When the reaction Si-H* + MoOCl4 → Si-(MoOCl4·H)* on hydrogen-terminated silicon (110) surface with one H atom on each topmost Si (10 Pa gas pressure, 1.25 nm² cell) is calculated with transition-state theory on optB88-vdW//r2SCAN+rVV10 (remark: r2SCAN+rVV10 missed its lab check on sticking probabilities; an electron probably moves on adsorption; the path was followed in a higher electronic state; the product can fall back, so it assumes a further step that takes 1 s; with estimated vibrations), the log10 of the net rate per site in s⁻¹, ignoring competing reactions (150 °C) is -7.1, the log10 of the net rate per site in s⁻¹, ignoring competing reactions (250 °C) is -7.8, the log10 of the net rate per site in s⁻¹, ignoring competing reactions (350 °C) is -8.3 and the log10 of the net rate per site in s⁻¹, ignoring competing reactions (450 °C) is -8.6. We ran transition-state theory on rev-vdW-DF2//r2SCAN+rVV10 on the reaction Si(OH)(OtBu)3 → Si(OH)(OtBu)2* + OtBu* (Si(OH)(OtBu)3 = tris(tert-butoxy)(hydroxy)silane) at a full inhibitor layer of aniline (bound by aniline → C6H6N* + ½ H2; 2.6 per nm²) on Mo(110) (clean surface) (10 Pa gas pressure, 1.54 nm² cell) (remark: not checked against measurements; from a constrained structure, not a true saddle; the final products' energy is unknown; with estimated vibrations) and found that its log10 of the net rate per site in s⁻¹, ignoring competing reactions (150 °C) is -53.1, its log10 of the net rate per site in s⁻¹, ignoring competing reactions (250 °C) is -43.7 and its log10 of the net rate per site in s⁻¹, ignoring competing reactions (350 °C) is -37.3. When the reaction Mo(CO)6 → Mo(CO)5* + CO at a full inhibitor layer of trimethoxy(phenyl)silane (bound by SiPh(OMe)3 + H* → SiC8H11O2* + CH4O; 1.8 per nm²) on amorphous Al₂O₃ surface with an OH density of 7.2 nm⁻² (10 Pa gas pressure, 1.11 nm² cell) is calculated with transition-state theory on rev-vdW-DF2//r2SCAN+rVV10 (remark: not checked against measurements; one patch of a glass that a learned potential made; the slab has a lower form; with estimated vibrations), the log10 of the net rate per site in s⁻¹, ignoring competing reactions (150 °C) is -18.9, the log10 of the net rate per site in s⁻¹, ignoring competing reactions (250 °C) is -15.2 and the log10 of the net rate per site in s⁻¹, ignoring competing reactions (350 °C) is -12.7. When the reaction Mo(NtBu)2(NMe2)2 → C12H29MoN4* + H* (by C-H scission; Mo(NtBu)2(NMe2)2 = bis(tert-butylimido)bis(dimethylamido)molybdenum) on disordered RuO₂ adlayer on Ru(0001) with surface OH coverage of 3.8 per nm² (model of native RuOx on Ru) (10 Pa gas pressure, 1.57 nm² cell) is calculated with transition-state theory on r2SCAN+rVV10 (remark: this method missed its lab check on sticking probabilities; includes a change of the surface's moments; one patch of a glass that a learned potential made; the product can fall back, so it assumes a further step that takes 1 s; with estimated vibrations), the log10 of the net rate per site in s⁻¹, ignoring competing reactions (150 °C) is -4.9, the log10 of the net rate per site in s⁻¹, ignoring competing reactions (250 °C) is -4.0, the log10 of the net rate per site in s⁻¹, ignoring competing reactions (350 °C) is -3.4 and the log10 of the net rate per site in s⁻¹, ignoring competing reactions (450 °C) is -3.0. When the reaction O-H* + Ru(EtCp)2 → O-Ru(EtCp)* + EtCpH (Ru(EtCp)2 = bis(ethylcyclopentadienyl)ruthenium) at a full inhibitor layer of 3-hexyne (bound by hexyne + H* → C6H11*; 2.7 per nm²) on amorphous MoO₃ with an OH density of 4.1 nm⁻², as a model of native Mo oxide (10 Pa gas pressure, 1.46 nm² cell) is calculated with transition-state theory on r2SCAN+rVV10 (remark: not checked against measurements; a higher saddle may lie on the way; a lower path may exist; from a constrained structure, not a true saddle; one patch of a glass that a learned potential made; with estimated vibrations), the log10 of the net rate per site in s⁻¹, ignoring competing reactions (150 °C) is -22.2, the log10 of the net rate per site in s⁻¹, ignoring competing reactions (250 °C) is -18.2 and the log10 of the net rate per site in s⁻¹, ignoring competing reactions (350 °C) is -15.4. We ran transition-state theory on r2SCAN+rVV10 on the reaction [C6H6N]* + HfCp2Me2 → Me* + [C6H6N]Hf(C5H5)2Me (HfCp2Me2 = bis(cyclopentadienyl)dimethylhafnium) at a full inhibitor layer of aniline (bound by aniline → C6H6N* + ½ H2; 5.4 per nm²) on Cu(111) (clean surface) (10 Pa gas pressure, 1.48 nm² cell) (remark: not checked against measurements; a higher saddle may lie on the way; a surface atom is drawn up, over an unknown barrier; an inhibitor lifts off the surface, over an unknown barrier; from a constrained structure, not a true saddle; includes a rearrangement of the surface; the top may be a constrained point on the way into the layer; with estimated vibrations) and found that its log10 of the net rate per site in s⁻¹, ignoring competing reactions (150 °C) is -22.8, its log10 of the net rate per site in s⁻¹, ignoring competing reactions (250 °C) is -18.8 and its log10 of the net rate per site in s⁻¹, ignoring competing reactions (350 °C) is -16.1. We ran transition-state theory on optB88-vdW//r2SCAN+rVV10 on the reaction Ru(tmm)(CO)3 → Ru(tmm)(CO)2* + CO (Ru(tmm)(CO)3 = tricarbonyl(trimethylenemethane)ruthenium) at a full inhibitor layer of 1,3-diisopropylimidazol-2-ylidene (bound by IiPr + H* → C9H17N2*; 0.7 per nm²) on methyl-terminated amorphous SiO₂ with residual OH (2.8 Si-CH₃ and 1.4 OH per nm²), a model of SiOCH (10 Pa gas pressure, 1.45 nm² cell) (remark: not checked against measurements; from a constrained structure, not a true saddle; one patch of a glass that a learned potential made; the slab may have a lower form; with estimated vibrations) and found that its log10 of the net rate per site in s⁻¹, ignoring competing reactions (150 °C) is -22.8, its log10 of the net rate per site in s⁻¹, ignoring competing reactions (250 °C) is -18.5 and its log10 of the net rate per site in s⁻¹, ignoring competing reactions (350 °C) is -15.6. We ran transition-state theory on optB88-vdW//r2SCAN+rVV10 on the reaction Hf(NEtMe)4 → HfC9H24N3* + C3H8N* (Hf(NEtMe)4 = tetrakis(ethylmethylamido)hafnium) on NiSi(010) (bare, space group Pnma, shortest axis b) (10 Pa gas pressure, 2.26 nm² cell) (remark: r2SCAN+rVV10 missed its lab check on sticking probabilities; the slab has a lower form) and found that its log10 of the net rate per site in s⁻¹, ignoring competing reactions (150 °C) is 4.1, its log10 of the net rate per site in s⁻¹, ignoring competing reactions (250 °C) is 4.0, its log10 of the net rate per site in s⁻¹, ignoring competing reactions (350 °C) is 2.0 and its log10 of the net rate per site in s⁻¹, ignoring competing reactions (450 °C) is -1.1. When the reaction MoCl5 → MoCl4* + Cl* at a full inhibitor layer of phenylphosphonic acid (bound by PhPO3H2 → PC6H6O3* + ½ H2; 4.5 per nm²), less one molecule per cell, on bare TiN(100) (1.78 nm² cell, gas at 10 Pa) is calculated with transition-state theory on rev-vdW-DF2//r2SCAN+rVV10 (remark: not checked against measurements; a product has no bond to the surface, and might desorb; each molecule is taken to wait as the bound ion; from a constrained structure, not a true saddle; the adsorbed precursor is ionized, so this holds only at about one per cell; the product can fall back, so it assumes a further step that takes 1 s; the top may be a constrained point on the way into the layer; with estimated vibrations), the log10 of the net rate per site in s⁻¹, ignoring competing reactions (250 °C) is -0.2, the log10 of the net rate per site in s⁻¹, ignoring competing reactions (400 °C) is -2.1 and the log10 of the net rate per site in s⁻¹, ignoring competing reactions (550 °C) is -4.4. We ran transition-state theory on r2SCAN+rVV10 on the reaction C5H7N2* + H2 → IMe + H* at a full inhibitor layer of 1,3-dimethylimidazol-2-ylidene (bound by IMe → C5H7N2* + ½ H2; 3.8 per nm²) on Ru(0001) (clean surface) (10 Pa gas pressure, 1.57 nm² cell) (remark: this method missed its lab check on layers' densities and losses; a barrierless path may exist; the loss may only thin the layer; the saddle may be that of another motion) and found that its log10 of the net rate per site in s⁻¹, ignoring competing reactions (150 °C) is -9.0, its log10 of the net rate per site in s⁻¹, ignoring competing reactions (250 °C) is -5.5, its log10 of the net rate per site in s⁻¹, ignoring competing reactions (350 °C) is -3.2 and its log10 of the net rate per site in s⁻¹, ignoring competing reactions (450 °C) is -1.5. We ran transition-state theory on rev-vdW-DF2//r2SCAN+rVV10 on the reaction C5H14NSi* → CH2* + C4H12NSi* at a full inhibitor layer of (dimethylamino)trimethylsilane (bound by SiMe3(NMe2) → SiC5H14N* + ½ H2; 2.0 per nm²) on W(110) (clean surface) (cell footprint 1.48 nm²) (remark: r2SCAN+rVV10 missed its lab check on layers' densities and losses; faster ways of decomposing weren't searched; the product can fall back, so it assumes a further step that takes 1 s; the products may lie far above their lowest places; with estimated vibrations) and found that its log10 of the net rate per site in s⁻¹, ignoring competing reactions (150 °C) is 2.3, its log10 of the net rate per site in s⁻¹, ignoring competing reactions (250 °C) is 1.7, its log10 of the net rate per site in s⁻¹, ignoring competing reactions (350 °C) is 1.3 and its log10 of the net rate per site in s⁻¹, ignoring competing reactions (450 °C) is 0.9. When the reaction Hf(NEtMe)4 → HfC12H32N4(H)* (in which the surface's O-H bond parts, with what it took from the surface in brackets; Hf(NEtMe)4 = tetrakis(ethylmethylamido)hafnium) at a full inhibitor layer of butylphosphonic acid (bound by BuPO3H2 + OH* → PC4H10O3* + H2O; 3.3 per nm²), less one molecule per cell, on amorphous HfO₂ surface with an OH density of 6.7 nm⁻² (10 Pa gas pressure, 1.19 nm² cell) is calculated with transition-state theory on HSE06-D3(BJ)//r2SCAN+rVV10 (remark: not checked against measurements; from a constrained structure, not a true saddle; one patch of a glass that a learned potential made; the product can fall back, so it assumes a further step that takes 1 s; with estimated vibrations), the log10 of the net rate per site in s⁻¹, ignoring competing reactions (150 °C) is 2.1, the log10 of the net rate per site in s⁻¹, ignoring competing reactions (250 °C) is -1.3 and the log10 of the net rate per site in s⁻¹, ignoring competing reactions (350 °C) is -4.0.